Simulation summary

According to rev-vdW-DF2, monoclinic SrCa4CdTe6 (C2/m) has a lowest optical phonon at the zone centre (negative if imaginary) of 33.01 cm⁻¹. According to DFT-PBEsol, rhombohedral RbGeP (R3m) has a hole mass (harmonic mean over directions) of 0.233 m_e, a shear modulus (Hill average) of 25.86 GPa, a Young's modulus (Hill average) of 63.25 GPa, an elastic constant C11 of 80.82 GPa and an elastic constant C12 of 21.53 GPa. At the DFT-HSE06 level, tetragonal ordered Si0.125Ge0.875 (P-4m2) (uniaxial strain ∥ [110]: -3%) shows a calculated band gap of 0.61 eV. At the PET-OMat-S (machine-learned potential) level, rhombohedral ordered In0.2Ga0.8P0.4Sb0.6 (R3m) (P = 4 GPa) (remark: without LO-TO splitting) shows a highest zone-center phonon of 358 cm-1.